Simulation summary

| Crystal | System | Functional | Remark | Nuclear quadrupole coupling constant C_Q of ¹⁷O [MHz] |
|---|---|---|---|---|
| glassy InGaZnO4 | O atom (bonded to 1 In, 2 Ga and 1 Zn; to 1 In and 2 Ga without the defect; 3.48 Å from the defect) at an O vacancy holding two H (charge +2; as one H on metal and a hydroxyl; the missing O was bonded to 1 In and 2 Ga; nearest metals Ga at 1.9 Å, Ga at 2.1 Å, In at 2.3 Å, Zn at 2.9 Å and Zn at 3.1 Å) | LAK on r2SCAN geometries | such values missed their lab check; a learned potential made the glass; includes a lasting rearrangement of the glass | 4.05 |